second transition state in the aqueous cleavage of the Si-O bond of Si(OH)3-OH by F⁻, no further explicit waters, etchant at 1 mol/L, associative path; at this point: Si-O breaks and H transfer by ωB97M-V/SMD//B3LYP-D4 => Si-O WBO (bond to leaving group) 0.12, intrinsic atomic orbital partial charge on the central silicon atom 1.98 e, partial charge on the leaving oxygen from intrinsic atomic orbital analysis -1.11 e
Si(CH$_{3}$)F$_{2}$-OSiH$_{3}$ cluster (model of a low-k organosilicate) at the second transition state of aqueous Si-O cleavage by OH⁻, 3 further explicit waters, etchant at 1 mol/L, associative path; at this point: Si-O breaks by ωB97M-V/SMD//B3LYP-D4 => Si-O WBO (bond to leaving group) 0.10, intrinsic atomic orbital partial charge on the central silicon atom 1.92 e, partial charge on the leaving oxygen from intrinsic atomic orbital analysis -1.04 e
second transition state in the aqueous cleavage of the Si-O bond of Si(NH2)2(OH)-OSiH3 (a cluster model of silicon oxynitride) by two HF, 3 further explicit waters, etchant at 1 mol/L, its parts already together, associative path; at this point: 2 H transfers by ωB97M-V/SMD//B3LYP-D4 => Si-O WBO (bond to leaving group) 0.70, intrinsic atomic orbital partial charge on the central silicon atom 1.88 e, partial charge on the leaving oxygen from intrinsic atomic orbital analysis -1.02 e
second saddle point on the path by which H$_{3}$PO$_{4}$ and H$_{3}$O⁺ together cleave the Si–O bond of the SiO$_{2}$ model compound Si(OSiH$_{3}$)(OH)F-OSiH$_{3}$ in water, 3 further explicit waters, etchant at 1 mol/L, its parts already together, associative path; at this point: H transfer by ωB97M-V/SMD//B3LYP-D4 => Si-O WBO (bond to leaving group) 0.49, intrinsic atomic orbital partial charge on the central silicon atom 1.92 e, partial charge on the leaving oxygen from intrinsic atomic orbital analysis -0.92 e
the intermediate in the aqueous cleavage of the Si-O bond of Si(CH3)(OH)2-OSiH3 (a cluster model of a low-k organosilicate) by F⁻, 2 further explicit waters, etchant at 1 mol/L, associative path; at this point: adduct by ωB97M-V/SMD//B3LYP-D4 => Si-O WBO (bond to leaving group) 0.51, intrinsic atomic orbital partial charge on the central silicon atom 1.81 e, partial charge on the leaving oxygen from intrinsic atomic orbital analysis -1.02 e, Si-F Wiberg bond order (new bond) 0.44
third transition state in the aqueous cleavage of the Si-O bond of SiF-O at a corner of the prism Si6O9, on the edge between its two triangles, whose other corners bear H (a cluster model of SiO2) by water, 3 further explicit waters, in pure water, associative path; at this point: 2 H transfers by ωB97M-V/SMD//B3LYP-D4 => Si-O WBO (bond to leaving group) 0.37, intrinsic atomic orbital partial charge on the central silicon atom 1.92 e, partial charge on the leaving oxygen from intrinsic atomic orbital analysis -0.88 e
the third transition state in the aqueous cleavage of the Si-O bond of SiF3-OSiF3 (a cluster model of SiO2) by HF2⁻, 3 further explicit waters, etchant at 1 mol/L, associative path; at this point: Si-O breaks and H transfer by ωB97M-V/SMD//B3LYP-D4 => Si-O WBO (bond to leaving group) 0.04, intrinsic atomic orbital partial charge on the central silicon atom 2.08 e, partial charge on the leaving oxygen from intrinsic atomic orbital analysis -0.94 e
the third transition state in the aqueous cleavage of the Si-O bond of SiF3-OAl(OH)2(H2O) (a cluster model of a silicate of Al) by water, 3 further explicit waters, in pure water, associative path; at this point: Si-O breaks by ωB97M-V/SMD//B3LYP-D4 => Si-O WBO (bond to leaving group) 0.09, intrinsic atomic orbital partial charge on the central silicon atom 2.10 e, partial charge on the leaving oxygen from intrinsic atomic orbital analysis -0.95 e